Simulation summary

With PBE, we obtain for PbGeS3 (P21/c) an energy of formation of -0.4 eV/atom.

Calculations on tetragonal ReOCl3 (No. 136) with r2SCAN+rVV10 yield a largest atomic moment of 0.77 μB, a magnetisation of 0.00 T and a lead of parallel spins over the best other order of -15 meV per magnetic atom.

Calculations on Ca2YCuS4 (Amm2) with r2SCAN yield an energy of formation of -2.0 eV/atom.

Calculations on orthorhombic MoRe3P2 (No. 31) with r2SCAN yield a volume of 14 Å³/atom.